Simulation summary

compound & case & functional & remark & quadrupole coupling C_Q of ¹⁷O [MHz] & field-gradient asymmetry η \\
\hline
In-Ga-Zn oxide (amorphous, 4:1:1 metal atomic ratio) & O atom (bonded to 3 In and 1 Zn at 2.11 to 2.19 Å), quenched, defect-free, sample ID 3 & DFT (r2SCAN) & such values missed their lab check; a learned potential made the glass & 1.05 & 0.72 \\